When rhombohedral HgGa₂Se₂ (space group R3̄m) is calculated with r2SCAN+D4, the ρ is 6.18 g/cm3 and the energy relative to the most stable decomposition products is 41 meV/atom.
We ran r2SCAN+rVV10 on hexagonal CsNbTe₃ (space group P6₃mc) and found that its ρ is 5.66 g/cm3, its energy relative to the most stable decomposition products is 25 meV/atom, its E_coh is 3.78 eV per atom and its electronic density of states at the Fermi level N(EF) is 0.29 per eV per atom.
We ran r2SCAN+rVV10 on monoclinic BeSiAsP (space group Cc) and found that its ρ is 3.36 g/cm3, its energy relative to the most stable decomposition products is 3 meV/atom and its E_coh is 4.20 eV per atom.
When monoclinic Ba₂TiOF₆ (space group Cc) is calculated with r2SCAN+U+rVV10, the ρ is 4.53 g/cm3 and the energy relative to the most stable decomposition products is 96 meV/atom.
When monoclinic Zr₄NbC₅ (space group C2/m) is calculated with r2SCAN, the ρ is 6.80 g/cm3, the energy relative to the most stable decomposition products is 1 meV/atom, the E_coh is 7.67 eV per atom and the electronic density of states at the Fermi level N(EF) is 0.20 per eV per atom.
We ran r2SCAN on tetragonal CuIn₂PS₂ (space group I4̄m2) and found that its ρ is 4.73 g/cm3, its energy relative to the most stable decomposition products is 16 meV/atom and its E_coh is 3.53 eV per atom.
We ran r2SCAN on monoclinic LaNb₇O₁₂ (space group P2₁/c) and found that its ρ is 6.53 g/cm3, its energy relative to the most stable decomposition products is -7 meV/atom and its E_coh is 6.95 eV per atom.
When orthorhombic CaAgIn₄ (space group Cmcm) is calculated with r2SCAN, the ρ is 6.79 g/cm3, the energy relative to the most stable decomposition products is 16 meV/atom, the E_coh is 2.74 eV per atom and the electronic density of states at the Fermi level N(EF) is 0.29 per eV per atom.
When rhombohedral Ba₂NdSbO₆ (space group R3̄) is calculated with HSE06, the ρ is 6.73 g/cm3 and the energy relative to the most stable decomposition products is -67 meV/atom.
When tetragonal Cu₂HgSnTe₄ (space group I4̄2m) is calculated with r2SCAN, the ρ is 6.57 g/cm3, the energy relative to the most stable decomposition products is 1 meV/atom, the E_coh is 2.76 eV per atom and the electronic density of states at the Fermi level N(EF) is 0.03 per eV per atom. In the lab, Cu2HgSnTe4 (I-42m) shows a density of 6.7539 g/cm³ (tetragonal, calculated from lattice parameters, X-ray diffraction).
We ran r2SCAN+rVV10 on monoclinic SrAlTaO₅ (space group C2/c) and found that its ρ is 5.93 g/cm3, its energy relative to the most stable decomposition products is 26 meV/atom and its E_coh is 6.90 eV per atom.
We ran r2SCAN on monoclinic Sc₂GeTe₄ (space group C2/m) and found that its ρ is 5.33 g/cm3, its energy relative to the most stable decomposition products is 49 meV/atom and its E_coh is 4.00 eV per atom.